Computed values

Formula & Space group & Functional & Result \\
\hline
NbHBr6 & P-1, No. 2 & r²SCAN+rVV10 & minimum H–Br interatomic distance 1.70 angstrom; minimum Nb–Br interatomic distance 2.48 angstrom \\
Co6InAs4 & P-6m2, No. 187 & r2SCAN & minimum Co–As interatomic distance 2.32 angstrom; minimum In–As interatomic distance 2.86 angstrom \\
Ti3Te & Pm-3m, No. 221 & r2SCAN & minimum Ti–Te interatomic distance 2.93 angstrom; shortest Ti–Ti bond length 2.93 angstrom \\
Tl3PaS4 & Cmmm, No. 65 & r²SCAN+rVV10 & minimum Pa–S interatomic distance 2.55 angstrom; minimum Tl–S interatomic distance 3.08 angstrom \\
cubic ZnIn2S4 & Fd-3m & r2SCAN & minimum Zn–S interatomic distance 2.38 angstrom; minimum In–S interatomic distance 2.62 angstrom \\
BaFeBP2O9 & P-1, No. 2 & r²SCAN+U & minimum B–O interatomic distance 1.37 angstrom; minimum P–O interatomic distance 1.52 angstrom; minimum Fe–O interatomic distance 1.81 angstrom; minimum Ba–O interatomic distance 2.77 angstrom \\
LiYIn2Cl6 & P21/c & r²SCAN+rVV10 & minimum Li–Cl interatomic distance 2.55 angstrom; minimum Y–Cl interatomic distance 2.62 angstrom; minimum In–Cl interatomic distance 3.17 angstrom \\
Rb3V3O8 & P-3m1, No. 164 & r²SCAN+U & minimum V–O interatomic distance 1.65 angstrom; minimum Rb–O interatomic distance 2.75 angstrom \\
La2(HPO3)3 & Pnma, No. 62 & r2SCAN & minimum H–P interatomic distance 1.39 angstrom; minimum P–O interatomic distance 1.51 angstrom; minimum La–O interatomic distance 2.43 angstrom \\
Hf2Co2Ga & Immm, No. 71 & r2SCAN & shortest Co–Co bond length 2.22 angstrom; minimum Co–Ga interatomic distance 2.47 angstrom; minimum Hf–Co interatomic distance 2.65 angstrom \\
Mg3HfCo8 & P3m1 & r2SCAN & shortest Co–Co bond length 2.37 angstrom; minimum Mg–Co interatomic distance 2.77 angstrom; minimum Hf–Co interatomic distance 2.81 angstrom \\
In12Sn6Bi & R-3m, No. 166 & r2SCAN & minimum In–Sn interatomic distance 3.08 angstrom; minimum In–Bi interatomic distance 3.14 angstrom \\
Ti2MnCoRh2Al2 & P-4m2, No. 115 & r2SCAN & minimum Co–Al interatomic distance 2.59 angstrom; minimum Rh–Al interatomic distance 2.59 angstrom; minimum Ti–Co interatomic distance 2.59 angstrom; minimum Ti–Rh interatomic distance 2.59 angstrom; minimum Ti–Mn interatomic distance 2.64 angstrom \\
Pa2PuO7 & R-3m, No. 166 & r2SCAN & minimum Pa–O interatomic distance 2.09 angstrom; minimum Pu–O interatomic distance 2.29 angstrom \\
FeRhPt6 & P4/mmm, No. 123 & r2SCAN & shortest Pt–Pt bond length 2.73 angstrom; minimum Fe–Pt interatomic distance 2.74 angstrom; minimum Rh–Pt interatomic distance 2.76 angstrom \\
CaGe2VO6 & C2/c, No. 15 & r²SCAN+U & minimum Ge–O interatomic distance 1.71 angstrom; minimum V–O interatomic distance 2.11 angstrom; minimum Ca–O interatomic distance 2.34 angstrom \\
Ti2CuZn3 & Fmmm, No. 69 & r2SCAN & minimum Cu–Zn interatomic distance 2.42 angstrom; shortest Ti–Ti bond length 2.78 angstrom; minimum Ti–Zn interatomic distance 2.80 angstrom \\
C11H13CrNO5S & P-1, No. 2 & r²SCAN+rVV10 & minimum Cr–C interatomic distance 1.81 angstrom \\
C15H13IN2OS & P-1, No. 2 & r²SCAN+rVV10 & minimum C–I interatomic distance 2.10 angstrom \\
Fr3Bi2Cl9 & P-3m1, No. 164 & r²SCAN+rVV10 & minimum Bi–Cl interatomic distance 2.59 angstrom; minimum Fr–Cl interatomic distance 3.77 angstrom \\
Ni2TaAl & Fm-3m, No. 225 & r2SCAN & minimum Ni–Al interatomic distance 2.57 angstrom; minimum Ni–Ta interatomic distance 2.57 angstrom \\
TlMoO2F3 & Imma, No. 74 & r²SCAN+rVV10 & minimum Mo–O interatomic distance 1.70 angstrom; minimum Mo–F interatomic distance 1.90 angstrom; minimum Tl–O interatomic distance 2.70 angstrom \\
Ba6AuZn2 & C2/m, No. 12 & r2SCAN & shortest Zn–Zn bond length 2.37 angstrom; minimum Ba–Zn interatomic distance 3.20 angstrom; minimum Ba–Au interatomic distance 3.24 angstrom \\
Tl3Cu2Br2Cl5 & I4/mmm, No. 139 & r²SCAN+U+rVV10 & minimum Cu–Cl interatomic distance 2.37 angstrom; minimum Cu–Br interatomic distance 2.47 angstrom; minimum Tl–Cl interatomic distance 3.22 angstrom \\
RbYHgO3 & P21/m & r2SCAN & minimum Hg–O interatomic distance 1.95 angstrom; minimum Y–O interatomic distance 2.26 angstrom; minimum Rb–O interatomic distance 2.74 angstrom \\
Tl2AgPaTe4 & P2/m, No. 10 & r²SCAN+rVV10 & minimum Pa–Te interatomic distance 2.94 angstrom; minimum Ag–Te interatomic distance 3.02 angstrom; minimum Tl–Te interatomic distance 3.36 angstrom \\
Ca3Fe6Sn2O16 & Pm, No. 6 & r²SCAN+U & minimum Fe–O interatomic distance 1.91 angstrom; minimum Sn–O interatomic distance 2.00 angstrom; minimum Ca–O interatomic distance 2.36 angstrom \\
CuGa4Al & I4/mcm, No. 140 & r2SCAN & minimum Cu–Al interatomic distance 2.52 angstrom; minimum Cu–Ga interatomic distance 2.63 angstrom \\
SnSbP & Cm, No. 8 & r²SCAN+rVV10 & shortest P–P bond length 2.15 angstrom; minimum Sb–P interatomic distance 2.56 angstrom; minimum Sn–P interatomic distance 2.65 angstrom \\
TiCoRhPt & Pmmm, No. 47 & r2SCAN & minimum Co–Rh interatomic distance 2.67 angstrom; minimum Ti–Pt interatomic distance 2.67 angstrom \\
Sc4Pt2Cu & R-3m & r2SCAN & minimum Sc–Pt interatomic distance 2.78 angstrom; minimum Sc–Cu interatomic distance 2.82 angstrom \\
Tl4NpS4 & C2/m & r²SCAN+rVV10 & minimum Np–S interatomic distance 2.67 angstrom; minimum Tl–S interatomic distance 2.89 angstrom \\